First-principles data

At the revPBE level, In3Al (Pm-3m, no. 221) (remark: doubtful: the cell and its end members may not have kept one structure) shows a mixing enthalpy (reference states: Al and In, both in space group Fm-3m) of 134.7 meV per atom.